First-principles data

Within DFT-PBE, orthorhombic ordered W0.5Mo0.5 (Cmmm, No. 65) (+1% uniaxial strain parallel to [001]) is found to have a lowest ω_opt(Γ) (< 0 if imaginary) of 132.1 cm⁻¹.

Within DFT-PBEsol, trigonal ZnMg2O3 (P-3m1, No. 164) ((0001)-plane biaxial strain: +2%) is found to have a lowest ω_opt(Γ) (< 0 if imaginary) of 109.7 cm⁻¹, an average high-frequency dielectric constant of 3.523, a zero-frequency electronic refractive index (directional average) of 1.877 and a signed birefringence (n_ε − n_ω) of -0.011.

Within DFT-PBE, tetragonal HfTiCN (P4/mmm, No. 123) (+2% (001) biaxial strain, out-of-plane dimension fixed) is found to have a lowest ω_opt(Γ) (< 0 if imaginary) of 189.8 cm⁻¹.

Within PBE+D3(BJ), trigonal HfSSe (P3m1, No. 156) (under +3% shear between [1-100] and [11-20]) is found to have a lowest ω_opt(Γ) (< 0 if imaginary) of 108.8 cm⁻¹.

cubic argentous oxide (Pn-3m, No. 224) ((110)-plane biaxial strain: -1.6%) was studied in MACE-MPA-0+D3(BJ) (machine-learned potential), where its lowest ω_opt(Γ) (< 0 if imaginary) equals 25.00 cm⁻¹.

tetragonal PbCu2GeS4 (I-4, No. 82) was studied in DFT-PBEsol, where its lowest ω_opt(Γ) (< 0 if imaginary) equals 32.95 cm⁻¹.

Within SevenNet-l3i5 (machine-learned potential), a free-standing 2D crystal of tin(IV) selenide (under an in-plane biaxial strain of +1.2%) is found to have a lowest ω_opt(Γ) (< 0 if imaginary) of 95.08 cm⁻¹.

rhombohedral AlInPCl (R3m, No. 160) was studied in vdW-DF-cx, where its lowest ω_opt(Γ) (< 0 if imaginary) equals 17.05 cm⁻¹.

2H-tungsten(IV) selenide (P6_3/mmc, No. 194) (at 2 GPa) was studied in r²SCAN+D3(BJ), where its lowest ω_opt(Γ) (< 0 if imaginary) equals 28.04 cm⁻¹ and its average high-frequency dielectric constant equals 12.32.

Within PET-OMAD-S (machine-learned potential), hexagonal YH2Cl (P6/mmm, No. 191) is found to have a lowest ω_opt(Γ) (< 0 if imaginary) of 27.46 cm⁻¹.

Within DFT-PBEsol, calcite-type aluminium orthoborate (+3% (0001) biaxial strain, out-of-plane dimension fixed) is found to have a lowest ω_opt(Γ) (< 0 if imaginary) of 295.1 cm⁻¹, an average high-frequency dielectric constant of 3.296, a zero-frequency electronic refractive index (directional average) of 1.815 and a signed birefringence (n_ε − n_ω) of -0.104.

hexagonal MoNbSe2Te2 (P-6m2, No. 187) was studied in optB88-vdW, where its lowest ω_opt(Γ) (< 0 if imaginary) equals 17.52 cm⁻¹.

tetragonal AgLiCl2 (P4/mmm, No. 123) was studied in DFT-PBEsol, where its lowest ω_opt(Γ) (< 0 if imaginary) equals 50.88 cm⁻¹.

Within PET-MAD-S 1.6 (machine-learned potential), WTiO4 (Cmmm) is found to have a lowest ω_opt(Γ) (< 0 if imaginary) of 109.0 cm⁻¹.

Within SevenNet-l3i5 (machine-learned potential), hexagonal PdIrTi6 (P-6m2, No. 187) is found to have a lowest ω_opt(Γ) (< 0 if imaginary) of 12.15 cm⁻¹.

Within DFT-PBE, C15 yttrium dialuminide is found to have a lowest ω_opt(Γ) (< 0 if imaginary) of 157.9 cm⁻¹.